[MEAM (force field)] MnFe2Ni3 (Pmmm) (remark: without LO-TO splitting): highest Γ-point phonon frequency = 267 cm-1
[MACE-MPA-0 (machine-learned potential)] PtNi4 (#12) (remark: without LO-TO splitting): highest Γ-point phonon frequency = 241 cm-1